Calculated properties

Within r²SCAN, LiCuS4 [Pna21] is found to have a lowest plasma energy ħω_p over all polarisations of 1.34 eV, a flat-surface absorptance averaged over the solar spectrum of 57 %, a negative of the ratio of the real to the imaginary part of the permittivity at 633 nm of 0.12, a spectral reflectance at 633 nm of 23 %, a light transmittance τv of a layer of thickness 10 nm under daylight illumination of 83 % and a variation of reflectance R with polarisation at 633 nm of 20 points. Within r²SCAN, Li2ZnZrO4 [I-4m2] is found to have a formation energy per atom of -2.58 eV atom⁻¹.